* SrCdW2O8 (I-4): PET-MAD-S 1.6 (machine-learned potential) shear modulus (VRH average) 27.63 GPa, Hill Young's modulus E_H 75.20 GPa, elastic tensor component C11 143.2 GPa, elastic tensor component C12 73.10 GPa, elastic tensor component C13 63.52 GPa, elastic tensor component C33 126.3 GPa
* HfRh3B (Pm-3m): GGA-PBEsol shear modulus (VRH average) 114.2 GPa, Hill Young's modulus E_H 296.9 GPa, elastic tensor component C11 448.9 GPa, elastic tensor component C12 148.1 GPa, elastic tensor component C44 94.80 GPa, Voigt-Reuss-Hill Poisson ratio ν_VRH 0.301
* Pt3Ti2CuAl6 (Cmmm): PET-OMat-S (machine-learned potential) shear modulus (VRH average) 51.88 GPa, Hill Young's modulus E_H 138.9 GPa, Voigt-Reuss-Hill Poisson ratio ν_VRH 0.339, polycrystalline longitudinal elastic wave velocity v_l 5.032 km/s, aggregate shear-wave velocity V_S 2.483 km/s, elastic-constant Debye temperature T_D 337.2 K
* Hf2Sn3S4Se6 (P3m1): PET-OMat-S+D3(BJ) (machine-learned potential) shear modulus (VRH average) 18.90 GPa, Hill Young's modulus E_H 48.25 GPa, elastic tensor component C11 118.1 GPa, elastic tensor component C12 31.94 GPa, elastic tensor component C13 14.02 GPa, elastic tensor component C33 33.26 GPa
* Co2Al3 (I4/mmm): PET-OMat-S (machine-learned potential) shear modulus (VRH average) 67.77 GPa, Hill Young's modulus E_H 175.8 GPa, elastic tensor component C11 187.3 GPa, elastic tensor component C12 148.5 GPa, elastic tensor component C13 110.5 GPa, elastic tensor component C33 191.4 GPa
* W3Pt (Pm-3n), on the lattice of V3Pt: r²SCAN shear modulus (VRH average) 173.7 GPa, Hill Young's modulus E_H 472.0 GPa, elastic tensor component C11 1018 GPa, elastic tensor component C12 325.4 GPa, elastic tensor component C44 105.2 GPa, Voigt-Reuss-Hill Poisson ratio ν_VRH 0.359
* Al5PAs3Sb (C2), C2 order with 50% unlike pairs: MACE-MPA-0 (machine-learned potential) shear modulus (VRH average) 34.23 GPa, Hill Young's modulus E_H 89.46 GPa, maximum zone-centre vibrational frequency of the computational cell 387.3 cm⁻¹, E − E(Imm2 order, 20% unlike pairs) 1.032 meV per atom, Voigt-Reuss-Hill Poisson ratio ν_VRH 0.307, empirical-model Hv 5.169 GPa
* ordered PbBeS1.5Se0.5 (R3m): MACE-MPA-0+D3(BJ) (machine-learned potential) (remark: doubtful: it relaxed to a cell whose proportions differ from the given one's by over 8%) shear modulus (VRH average) 11.52 GPa, Hill Young's modulus E_H 31.05 GPa, elastic tensor component C11 83.53 GPa, elastic tensor component C12 42.75 GPa, elastic tensor component C13 10.77 GPa, elastic tensor component C33 42.07 GPa
* LuNbO4 (I41/amd): SevenNet-l3i5+D3(BJ) (machine-learned potential) shear modulus (VRH average) 28.48 GPa, Hill Young's modulus E_H 79.82 GPa, elastic tensor component C11 228.5 GPa, elastic tensor component C12 92.33 GPa, elastic tensor component C13 82.34 GPa, elastic tensor component C33 243.4 GPa
* SrIn2CdCl6 (R3), on the lattice of CaIn2CdCl6: GGA-PBEsol shear modulus (VRH average) 3.40 GPa, Hill Young's modulus E_H 9.80 GPa, elastic tensor component C11 50.54 GPa, elastic tensor component C12 46.75 GPa, elastic tensor component C13 28.56 GPa
* Hf5Ga2C3 (R-3m): MACE-MPA-0 (machine-learned potential) shear modulus (VRH average) 94.59 GPa, Hill Young's modulus E_H 232.2 GPa, elastic tensor component C11 306.7 GPa, elastic tensor component C12 97.81 GPa, elastic tensor component C13 80.31 GPa, elastic tensor component C33 187.7 GPa
* CaSnSb2O8 (Cmmm): MACE-MPA-0 (machine-learned potential) shear modulus (VRH average) 74.41 GPa, Hill Young's modulus E_H 190.5 GPa, Voigt-Reuss-Hill Poisson ratio ν_VRH 0.280, polycrystalline longitudinal elastic wave velocity v_l 6.541 km/s, aggregate shear-wave velocity V_S 3.615 km/s, elastic-constant Debye temperature T_D 511.5 K